First-principles data

DFT-PBEsol gives VZr2CN2 (Immm) (remark: doubtful: it includes the strain energy of another functional's geometry) an E_form of -1.31 eV per atom.